Calculated properties

Q: What does r²SCAN give for a tetragonal Mo3Ta(101) slab (P4/nmm) (film thickness 9.2 Å)?
A: The WF is 3.80 eV.